formula, symmetry, system, theory, remark, result
layered hexagonal (held flat) AlN with Mg on 8.33% of the cation sites and Hf on 8.33% of the cation sites, -, "clamped to the wurtzite phase's (0001) plane at +1% biaxial strain, one quasi-random Al40Mg4Hf4N48 cell", r²SCAN+rVV10, not checked against measurements, energy relative to the wurtzite film 254.6 meV per formula unit
"acetylacetone (enol) adsorbed on bare Si(111), with adatoms and rest atoms (2×2)", -, "coverage 0.65 per nm², intact", r²SCAN+rVV10, "at best metastable, as a reacted form is lower in r2SCAN+rVV10", vacuum level shift on adsorption -0.28 eV
"hydroxylated α-cristobalite SiO₂(101) (single silanols, 4.9 OH/nm²)", -, "band of the Si-O stretch of O bonded to Hf and Si (mixed with the Hf-O stretch of O bonded to Hf and Si; one mode per cell) at the reacting site before the step Hf-O-H* + Zr(NMe2)4 → Hf-O-Zr(NMe2)3* + HNMe2 (earlier: HfCl4 binds at O-H and loses Cl as HCl, then H2O replaces the grafted group's Cl with OH, releasing HCl (three times)), 1.6 nm² cell", r²SCAN+rVV10, -, mean length of the stretching bonds 1.608 Å; Cartesian force constant between the bond's two atoms (along the bond) 26.6 eV/Å²; share of the named motion in the band 51 %
Si vacancy near the interface of nitridated SiO₂ with the polar faces of 4H-SiC, -, "6.4 Å into the 4H-SiC from interface 2, the C face, (000-1), of 4H-SiC against nitrided SiO2, at a site bonded to 4 C", HSE06, one site in one model; this method missed its lab check, isotropic C-13 hyperfine coupling of the atom with the most spin (charge state -3) 117.8 MHz
nonpolar orthorhombic Pbcn polymorph of HfO₂ at cation fractions of 6.25% Mg and 6.25% W, -, "stress-free, one quasi-random Hf28Mg2W2O64 cell", r2SCAN, not checked against measurements, calculated band gap (counting any defect levels) 3.3 eV
SiH(NMe2)3 adsorbed on bare bixbyite In2O3(111), -, "coverage 0.56 per nm², intact", r²SCAN+rVV10, "at best metastable, as a reacted form is lower in r2SCAN+rVV10", deformation energy of the surface 0.22 eV; deformation energy of the adsorbate 0.67 eV; interaction energy of the deformed adsorbate and surface -2.65 eV; nonlocal dispersion term of the adsorption energy -0.77 eV
Ru, P63/mmc, "B-H pair (interstitial B and interstitial H), 96-site supercell, 2.72 Å apart, sharing 2 host neighbours, B beside 6 Ru, H beside 6 Ru", PBEsol on rescaled r²SCAN geometries, not checked against measurements, binding energy (positive if they attract) -0.025 eV
AlInP₂, P4̄m2, "Er substituting for In, with the pure elements as reservoirs", HSE06, the guest's 4f shell is frozen; not checked against measurements, formation energy with Fermi level in mid gap -1.15 eV; most stable charge with Fermi level in mid gap 0.00 e; formation energy with Fermi level at valence band top (charge 0) -1.15 eV
pristine TaC(100) surface, -, "etch step NF3(g) → F (on 1 Ta) + NF2 (on 1 Ta) (NF3 breaking its N-F bond), 1.29 nm² cell", rev-vdW-DF2//r²SCAN+rVV10, not checked against measurements, adsorption energy before reaction (negative if bound) -0.37 eV; reaction energy (from the separated reactants to the product) -4.09 eV
"uncharged 180° domain wall in an NbOI2-type monolayer of NbOClI (Cl above, I below)", -, "started between two pairs of chains, two walls per 4 cells", PBEsol, "not checked against measurements; the wall may be at a saddle, and functionals differ widely", wall energy (negative if stripes are preferred) -0.03 meV/Å; wall width (from the steepest gradient between rows) 4.2 Å; peak polar displacement between the walls as a share of the uniform layer's 0.99
cubic scandium oxide, -, "Zr-Mg pair (Zr_Sc–Mg_Sc), charge 0, on the Sc site with 6 O at 2.12 Å and the Sc site with 6 O at 2.08 to 2.16 Å, atom: Zr with 6 O at 2.05 to 2.15 Å, part of the defect", r²SCAN ΔSCF, "such values missed their lab check, which had only other elements", core-level Zr 3d binding-energy shift (relative to Zr on Sc's site at charge +1) -0.32 eV; initial-state part of the Zr 3d shift (relative to Zr on Sc's site at charge +1) -0.32 eV; final-state (screening) part of the Zr 3d shift (relative to Zr on Sc's site at charge +1) 0.00 eV
amorphous In-Zn mixed oxide with a molar In-to-Zn ratio of 1:1, -, "O atom (bonded to 1 In and 2 Zn at 1.93 to 2.07 Å), defect-free, quenched sample 7", r²SCAN with semicore states, such values missed their lab check; a learned potential made the glass, quadrupole coupling C_Q of ¹⁷O 5.25 MHz
HfZrO4, Pc, "Mg on Hf's site next to N on O's site, polar orthorhombic phase, Hf and Zr in alternate (001) planes, charge -1, at a 3-fold site of O, C1 symmetry, local vibrational mode: the only one, mainly a stretch of O-N", HSE06 at r²SCAN's lattice, "its lab check passed, but had no case like this; may lie within the host's longitudinal optical band", harmonic wavenumber 897 cm-1
iridium oxide, P4₂/mnm, "Ta substituting for Ir, rich limits set by the pure elements or spontaneous vacancies, ignoring other compounds", r2SCAN, not checked against measurements, "solution energy (Ir-rich, Ta from bulk Ta) -6.34 eV; solution energy (O-rich, Ta from bulk Ta) -9.19 eV"
Fd-3m diamond doped to a level of 1.4×10²¹/cm³ by replacing 0.781% of its C with Sn, -, "periodic array of neutral dopants, at the undoped r2SCAN lattice, no spin-orbit coupling", r2SCAN, the same calculation in HSE06 missed its lab check, calculated change in the band gap on doping (between the host-like band edges) -0.426 eV
hydrogen-terminated germanium (111) with one Ge-H bond per top-layer atom, -, "etch step (*Ge)Si(OH)3 + H2O(g) → *GeH + Si(OH)4(g) (H2O breaking the last Si-Ge back bond), 1.25 nm² cell", transition-state theory on HSE06-D3(BJ)//r²SCAN+rVV10, r2SCAN+rVV10 missed its lab check on barriers, "log10 of the rate of crossing the barrier in s⁻¹ (from the gas at 1 Torr, per free site, 25 °C) -12.0; log10 of the rate of crossing the barrier in s⁻¹ (from the gas at 1 Torr, per free site, 250 °C) -6.0; log10 of the rate of crossing the barrier in s⁻¹ (from the gas at 1 Torr, per free site, 600 °C) -2.8; log10 of the rate constant of crossing the barrier in s⁻¹ (from the adsorbed state, 25 °C) -8.4; log10 of the rate constant of crossing the barrier in s⁻¹ (from the adsorbed state, 250 °C) 0.4; log10 of the rate constant of crossing the barrier in s⁻¹ (from the adsorbed state, 600 °C) 5.0"
H₂O adsorbed on Mo(321) already carrying 6.3 I adatoms per square nanometre, -, 1.11 nm² cell, optB88-vdW//rev-vdW-DF2, the same calculation in rev-vdW-DF2 missed its lab check on clean surfaces, adsorption energy (negative if bound) -0.64 eV; change in adsorption energy from the clean surface (positive if weaker) 0.21 eV
amorphous Ga-Zn mixed oxide with a molar Ga-to-Zn ratio of 2:1, -, "O atom (bonded to 2 Ga; to 3 Ga without the defect; 3.73 Å from the defect) at interstitial H (charge -1; as a hydroxyl; nearest metals Zn at 2.3 Å, Ga at 2.4 Å, Ga at 2.5 Å, Zn at 2.6 Å and Ga at 3.3 Å)", r2SCAN, "not checked against measurements; a learned potential made the glass; it may ionize in a larger cell; metals trap two of the electrons; without the cell's charged background, about 0.2 eV higher per unit of positive charge; with the core hole its sign may differ", initial-state O 1s binding-energy shift (relative to its element's mean in the defect-free film) -0.53 eV; initial-state O 1s binding-energy shift (relative to the same atom without the defect) -0.79 eV
a single Au adatom at a B step (with a triangular microfacet) of Rh(111), -, -, transition-state theory on PBEsol, the same calculation in r2SCAN+rVV10 missed its lab check on barriers, rate per path of hopping on the terrace (25 °C) 4.2e+09 s⁻¹; rate per path of hopping on the terrace (100 °C) 1.3e+10 s⁻¹; rate per path of hopping on the terrace (250 °C) 4.7e+10 s⁻¹
amorphous HfO₂ layer between (001)-oriented TaN electrodes with an additional 4.8 oxygen atoms per square nanometre, -, N atom (bonded to 1 Ta at 1.90 Å and 2 Hf at 2.19 Å; 0.1 Å from the defect's centre; 1.9 Å into the amorphous HfO2 from the electrode's outer plane) at an O vacancy (2.0 Å into the amorphous HfO2 from the electrode's outer plane) in a stack, LAK ΔSCF on r²SCAN geometries, "atoms' shifts narrowly missed their lab check; one small model of the interface; the stack has a lower, rebuilt form; includes a wider rearrangement of the stack; atoms move off their sites", "core-level N 1s binding energy (from the Fermi level, calibrated to one measured line) 396.25 eV; core-level N 1s binding-energy shift (relative to the mean line inside the electrode without the defect) -1.72 eV"
"freestanding HfO₂ membrane with (001) faces and 6 cation layers, derived from the monoclinic P21/c polymorph", -, "2×1 cell, bare, doped with 1 Y for Hf and 1 interstitial H per 53 Å² cell, dopants in the second cation layer", r²SCAN+rVV10, not checked against measurements; includes a move of the H to the surface, solution energy (taking up bixbyite Y2O3 and H2O and giving off monoclinic HfO2) -0.876 eV per Y; change on doping in the vacuum-level step (face near the dopants minus far face) -1.03 eV
TaAs, I41md, "free-standing 1.17 nm thick (001) film, 8 atomic layers, unlike faces with the top one Ta-terminated, with 8.4 N atoms/nm² adsorbed in an ordered layer on the top face, 300 K, current along the less conductive in-plane <100> axis", r2SCAN, not checked against measurements, ballistic conductance per width 4.97 G₀/nm; ballistic conductance per cross-sectional area 0.328 ×10¹⁵ S/m²; ratio to the bulk's ballistic conductance per area 8.04; ratio to the bulk's conductivity (at the same constant relaxation time) 5.58
InAs (space group F-43m) doped with 5.6×10²⁰ cm⁻³ Ti occupying 3.12% of the In sublattice, -, "periodic array of neutral dopants, at the undoped r2SCAN+rVV10 lattice, site symmetry -42m, no spin-orbit coupling", r2SCAN, "not checked against measurements; another form is close in energy, and other methods may prefer it", mean energy of the minority-spin Ti d level in the conduction band (above the valence band edge) 1.84 eV; bottom of the minority-spin Ti d level in the conduction band (above the valence band edge) 1.46 eV; top of the minority-spin Ti d level in the conduction band (above the valence band edge) 2.44 eV; filling of the minority-spin Ti d level in the conduction band 0.0 %; share on Ti of the minority-spin Ti d level in the conduction band 46 %
Be-doped antipolar orthorhombic Pbca HfO₂ with 3.12% Be on the cation sites and 1.56% charge-compensating O vacancies on the O sites, -, "clamped to the polar phase's (111) plane at +2% biaxial strain, in its own lowest orientation, one quasi-random Hf31BeO63 cell", HSE06 on r²SCAN+rVV10 geometries, not checked against measurements, highest filled level relative to the polar Pca21 film's (aligned at the anions) 0.00 eV; lowest empty level relative to the polar Pca21 film's (aligned at the anions) -0.31 eV